Calculated properties

* hexagonal close-packed Ta: PW91 (remark: doubtful: it includes the strain energy of another functional's geometry) energy relative to the P42/mnm structure 269.4 meV/atom
* rock-salt ZnO [Fm-3m]: GGA-PBE energy relative to the P42/mnm structure 126.5 meV/atom
* VS2 [Pnnm, orthorhombic]: MACE-MPA-0 (machine-learned potential) energy relative to the P42/mnm structure -17.85 meV/atom